Computed values

## BrClH4MnO2 (Cm)
optB86b-vdW results
remark: not the ground state
net magnetization: 0.6 Bohr magnetons per atom

## (010) MoPt2-type Ni2V surface, thickness t = 5.3 Å
r²SCAN results
net magnetization: 0.6 Bohr magnetons per atom